formula & space group & system & theory & remark & result \\
\hline
Ga2In5As7 & R3m & - & r2SCAN meta-GGA & - & calculated ε(lowest unoccupied) − ε(highest occupied) 0.038 eV \\
ZnO & R3m & N(O) center (site 3 of 4), 25% N & AM05 & - & calculated ε(lowest unoccupied) − ε(highest occupied) 0.000 eV \\
IrLaAs2 & R-3m & - & r2SCAN meta-GGA & - & calculated ε(lowest unoccupied) − ε(highest occupied) 0.114 eV \\
Ca3SiO & Imma & - & optPBE-vdW & - & calculated ε(lowest unoccupied) − ε(highest occupied) 0.185 eV \\
Ag8Ca3 & Im-3m & Au(Ag) center (6-fold site), 1 in 32 & DFT (PBEsol) & - & calculated ε(lowest unoccupied) − ε(highest occupied) 0.000 eV \\
V2BiYO8 & I-4m2 & H(O) center (site 2 of 2), 12.5% H & DFT (PBEsol) & - & calculated ε(lowest unoccupied) − ε(highest occupied) 0.315 eV \\
Hg3SeTe2 & Imm2 & Zn(Hg) center (next to 2 Se and 2 Te), 1 in 15 & HSE06 hybrid DFT & - & calculated ε(lowest unoccupied) − ε(highest occupied) 0.000 eV \\
wolframite-type WMgO4 & P2/c & Er(W) center, 1 in 4 & DD-RSH-CAM & - & calculated ε(lowest unoccupied) − ε(highest occupied) 1.639 eV; total spin moment ms of the cell 6 μ_B; largest on-site spin moment 3.018 μ_B \\
RuSc2LiO6 & P21/c & Zr(Sc) center, 1 in 8 & HSEsol & not the ground state & calculated ε(lowest unoccupied) − ε(highest occupied) 1.103 eV; total spin moment ms of the cell 11 μ_B; largest on-site spin moment 1.786 μ_B \\
Sn2Ge5Si9 & P1 & V(Si) (q = 0) center (site 2 of 9), 32-atom cell & vdW-DF-C09 & - & calculated ε(lowest unoccupied) − ε(highest occupied) 0.000 eV \\
SnGe2Si2 & Imm2 & Ge(i) (q = 0) center, 30-atom cell & HSE06 hybrid DFT & - & calculated ε(lowest unoccupied) − ε(highest occupied) 0.000 eV \\
Hg2BeTe3 & P1 & Cd(Hg) center (site 2 of 4), 1 in 8 & DFT-LDA & - & calculated ε(lowest unoccupied) − ε(highest occupied) 0.000 eV \\
Al2Ga5Sb7 & Cm & Ge(Ga) center (site 5 of 5), 1 in 15 & DFT (PBEsol) & - & calculated ε(lowest unoccupied) − ε(highest occupied) 0.000 eV \\
cinnabar-type HgSe & - & Re(Hg) center, 1 in 12 & HSE06 hybrid DFT & doubtful: the run may have ended in a false, metastable or unconverged electronic or spin state & calculated ε(lowest unoccupied) − ε(highest occupied) 0.000 eV \\
Ba2ZnSn & Fm-3m & - & HSE06 hybrid DFT & doubtful & calculated ε(lowest unoccupied) − ε(highest occupied) 0.145 eV \\
PuRb2O2Cl4 & C2/m & N(O) center, 25% N & r2SCAN0 & - & calculated ε(lowest unoccupied) − ε(highest occupied) 3.075 eV; total spin moment ms of the cell 3 μ_B; largest on-site spin moment 2.306 μ_B \\
rhombohedral AlLaO3 & - & La-site vanadium, 1 in 8 & HISS & - & calculated ε(lowest unoccupied) − ε(highest occupied) 5.475 eV; total spin moment ms of the cell 2 μ_B; largest on-site spin moment 1.666 μ_B \\
LiCl2 & P-1 & V(Cl) (q = 0) center (1-fold site), 24-atom cell & PBE0 & - & calculated ε(lowest unoccupied) − ε(highest occupied) 3.391 eV; total spin moment ms of the cell 1 μ_B; largest on-site spin moment 0.497 μ_B \\
InZn2PN4 & Pmn21 & Fe(Zn) center, 1 in 8 & r2SCAN+rVV10 & - & calculated ε(lowest unoccupied) − ε(highest occupied) 0.190 eV \\
Pt2S3Se & P3m1 & - & GFN1-xTB (tight binding) & - & calculated ε(lowest unoccupied) − ε(highest occupied) 0.127 eV \\
MoW3S5Te3 & P3m1 & Sb(W) center (site 1 of 3), 1 in 9 & DFT-LDA & - & calculated ε(lowest unoccupied) − ε(highest occupied) 0.000 eV \\
CdZn6Se3Te4 & Cm & Bi substituting for Te (site 2 of 4), 1 in 12 & mBEEF & doubtful: the moment doesn't fit the electron count, so bands are partly filled on this k-mesh & calculated ε(lowest unoccupied) − ε(highest occupied) 0.000 eV \\
γ-TeO2 & P212121 & V substituting for Te, 1 in 8 & HSE06 hybrid DFT & - & calculated ε(lowest unoccupied) − ε(highest occupied) 2.979 eV; total spin moment ms of the cell 1 μ_B; largest on-site spin moment 0.995 μ_B \\
ThCs2H2S4 & P-1 & P(S) center (next to 2 Th), 1 in 16 & HISS & - & calculated ε(lowest unoccupied) − ε(highest occupied) 1.731 eV; total spin moment ms of the cell 1 μ_B; largest on-site spin moment 0.605 μ_B \\
SnGe11Si2 & Cm & V(Ge) (q = 0) center (site 9 of 11), 42-atom cell & HSE06 hybrid DFT & doubtful: the moment doesn't fit the electron count, so bands are partly filled on this k-mesh & calculated ε(lowest unoccupied) − ε(highest occupied) 0.000 eV; total spin moment ms of the cell 1 μ_B; largest on-site spin moment 0.072 μ_B \\
RbK3Cu2As2 & Pm & neutral As vacancy (8-fold site), 32-atom cell & HSE06 hybrid DFT & - & calculated ε(lowest unoccupied) − ε(highest occupied) 0.313 eV; total spin moment ms of the cell 1 μ_B; largest on-site spin moment 0.049 μ_B \\
CsNa5Bi2 & P3m1 & neutral Na-on-Bi antisite (11-fold site), 32-atom cell & AM05 & - & calculated ε(lowest unoccupied) − ε(highest occupied) 0.000 eV \\
ScLuY2O6 & P-6m2 & Cl(O) center (next to 3 Lu), 1 in 18 & r2SCANh & - & calculated ε(lowest unoccupied) − ε(highest occupied) 0.000 eV \\
In2PAs & Pmm2 & V(In) (q = 0) center (site 3 of 5), 32-atom cell & DFT (PBEsol) & - & calculated ε(lowest unoccupied) − ε(highest occupied) 0.000 eV \\
RuK2O2F4 & C2/m & Cl(O) center, 1 in 8 & DFT (PBEsol) & - & calculated ε(lowest unoccupied) − ε(highest occupied) 0.428 eV \\
chalcopyrite GaAgSe2 & - & Rh(Ag) center, 1 in 8 & DFT (PBEsol) & - & calculated ε(lowest unoccupied) − ε(highest occupied) 0.000 eV \\
In4P2AsSb & Pmm2 & O substituting for P (site 3 of 3), 1 in 8 & HSE06 hybrid DFT & - & calculated ε(lowest unoccupied) − ε(highest occupied) 0.000 eV \\